Computed values

With vdW-DF2, we obtain for the (010) face of double perovskite ReFeCa2O6 (film thickness 8.3 Å) (remark: doubtful) a work function of 4.52 eV.
With HSE, we obtain for NiRh2Mg (space group No. 119) (remark: doubtful: it includes the strain energy of another functional's geometry) a formation energy of -0.19 eV/atom.
With r2SCANh, we obtain for Zn2Cd3MgTe3Se3 (space group No. 8) a calculated band gap of 1.82 eV.
Calculations on a freestanding sheet of Mo3Ta2S10 (space group No. 8) (1-layer) with r2SCAN+D3(BJ) yield a formation energy of -1.06 eV/atom.
With r²SCAN, we obtain for a calcium-on-strontium substitution in ordered Ba0.5Sr0.5AgTeF (space group No. 99) (sublattice concentration 1/4) a calculated widest gap near the Fermi level of 1.890 eV and a calculated gap between filled and empty levels of 1.890 eV.
Calculations on Ga substituting for Ti in TiSnS4 (space group I-4) (1 in 5) with r²SCAN yield a net spin moment of the cell of 0.999 μB and a largest spin moment on one atom of 0.111 μB.
In experiments on BiSeI (Pnma), the ionisation energy is 6.3 eV (approximate; BiOI contamination observed on sample surface). With HSE06@PBE, we obtain for the (010) face of BiSeI (space group No. 62) (film thickness 4.2 Å) an ionization potential of 6.64 eV.
With r²SCAN, we obtain for a neutral platinum monovacancy in Au2Pt (space group No. 164) (supercell of 27 atoms, under platinum-rich conditions) (remark: doubtful: it includes the strain energy of another functional's geometry) a formation energy of 0.94 eV.
Calculations on Sc8As2SeS5 (space group Immm) with r²SCAN yield a mean distance from S to its 6 nearest neighbours of 2.660 Å.
Calculations on ordered HgS0.6Se0.4 (space group No. 5) with HSE (remark: doubtful: the run may have ended in a false, metastable or unconverged electronic or spin state) yield a calculated widest gap near the Fermi level of 0.214 eV and a calculated gap between filled and empty levels of 0.214 eV.
Calculations on V substituting for Cr in Ag2Cr2O7 (space group C2/m) (1 in 6) with r2SCAN+rVV10 (remark: doubtful: the moment doesn't fit the electron count, so bands are partly filled on this k-mesh) yield a net spin moment of the cell of 0.573 μB and a largest spin moment on one atom of 0.119 μB.
Calculations on Sc5GeS5 (space group No. 12) with PET-OMAD-S (machine-learned potential) yield a shear modulus (Hill average) of 52.13 GPa, a Young's modulus (Hill average) of 128.3 GPa, a highest zone-centre vibration of the computed cell of 314.1 cm⁻¹, a Poisson's ratio (Hill average) of 0.231, a longitudinal speed of sound in a polycrystal of 6.428 km/s and a transverse speed of sound in a polycrystal of 3.803 km/s.
With rVV10, we obtain for an antimony-on-selenium substitution in ReTa3S6Se2 (space group No. 8) (sublattice concentration 1/4) a density of states within about 0.4 eV of the Fermi level of 0.356 states/eV per atom.
Calculations on a bismuth-on-platinum substitution in Cr3Si-type PtMo3 (sublattice concentration 1/8) with optB88-vdW yield a density of states within about 0.4 eV of the Fermi level of 0.967 states/eV per atom.
Calculations on a neutral In vacancy in Cu2InO4 (space group I41/a) (28-atom cell) with r²SCAN yield a mean outward shift of the defect site's first shell of neighbours of 0.184 Å and a largest shift of a host atom of 0.245 Å.
With MGGAC, we obtain for Ba2Pd2LiAgZn2 (space group Pm) a density of states within about 0.4 eV of the Fermi level of 0.481 states/eV per atom.
Calculations on the (100) surface of Pd2Ge (space group I4/mmm) (13.9 Å film) with SevenNet-0 (machine-learned potential) (remark: doubtful) yield a surface energy of 1.05 J/m2.
With LDA, we obtain for a neutral aluminum monovacancy (site 1 of 2) in Al4Ni2CoIr (space group No. 107) (periodic cell with 32 atoms) a density of states within about 0.4 eV of the Fermi level of 0.490 states/eV per atom.
With r²SCAN, we obtain for a neutral rubidium monovacancy (16-fold site) in Au2Rb4O (space group No. 12) (periodic cell with 35 atoms) a calculated widest gap near the Fermi level of 0.640 eV and a calculated gap between filled and empty levels of 0.204 eV.
Calculations on Rh substituting for Pt in PtAgO2 (space group C2/m) (1 in 6) with r²SCAN yield a calculated widest gap near the Fermi level of 0.245 eV and a calculated gap between filled and empty levels of 0.000 eV.
With r²SCAN, we obtain for TaNi5 (space group C2/m) a volume of 11.5 Å³/atom.
Calculations on AgNa3Fr4S4 (space group No. 12) with PET-MAD-S 1.6+D3(BJ) (machine-learned potential) yield a formation energy of -1.00 eV/atom.
Calculations on a neutral copper-on-sulfur antisite defect (site 1 of 3) in Cu2UBa2S5 (space group No. 12) (periodic cell with 30 atoms) with HSE (remark: doubtful) yield a calculated widest gap near the Fermi level of 0.891 eV.
With GGA-PBEsol, we obtain for BeCs4P2 (space group No. 166) a volume of 38.7 Å³/atom.
With HSE, we obtain for the (11-20) face of Cr2C (space group No. 166) (film thickness 4.1 Å) a density of states within about 0.2 eV of the Fermi level of 0.555 states/eV per atom.
With r2SCAN+D4+SOC, we obtain for ordered LuSe0.25S0.75 (space group No. 221) (remark: doubtful: it includes the strain energy of another functional's geometry) an energy of mixing from LuS and LuSe in the Fm-3m structure of 22.60 meV/atom.
Calculations on RhZrMg (space group No. 62) with SevenNet-0 (machine-learned potential) yield a volume of 18.6 Å³/atom.
Calculations on the (100) surface of RhSbO4 (space group I41md) (9.8 Å film) with HISS+SOC (remark: doubtful: it includes the strain energy of another functional's geometry) yield a surface energy of 1.64 J/m2.
Calculations on the (010) face of V2Sc2O7 (space group No. 12) (film thickness 4.4 Å) with r2SCAN+D3(BJ) yield an electron affinity of 2.69 eV.
With HSE, we obtain for a copper-on-gallium substitution in SnGaCo (space group No. 216) (sublattice concentration 1/8) a density of states within about 0.4 eV of the Fermi level of 0.472 states/eV per atom.
Calculations on a neutral manganese monovacancy in MnMoNbTa (space group No. 216) (periodic cell with 32 atoms) with optPBE-vdW yield a density of states within about 0.4 eV of the Fermi level of 0.785 states/eV per atom.
With HSE, we obtain for the (001) face of low-temperature orthorhombic NaCN (space group No. 59) (film thickness 4.9 Å) an electron affinity of 1.75 eV.